Simulation summary

At the DFT (r2SCAN) level, a slab cut parallel to the (001) plane of Al1 Ni2 Pt6 (film thickness ~8 Å, plane indexed on the ordered lattice) shows a net magnetization of 0.28 μB/atom. According to hybrid DFT (HSE06), the (11-20) Co2 Mo1 Rh1 surface (No. 156) (t_film = 4.0 Å) has a net magnetization of 1.14 μB/atom. According to hybrid DFT (HSE06), Fe3 Ni4 Pt1 (No. 2) has a net magnetization of 1.58 μB/atom. At the rMS-RPBEl level, the (1 1 0) Mg13 Mn1 surface (No. 12) (t_film = 14.2 Å) (remark: not the ground state) shows a net magnetization of 0.24 μB/atom.